Compound & Symmetry & Theory & Average distance from Lu to the nearest atom [Å] \\
\hline
monoclinic Lu$_{4}$O$_{3}$S$_{3}$ & Pm & DFT (PBEsol) & 2.215 \\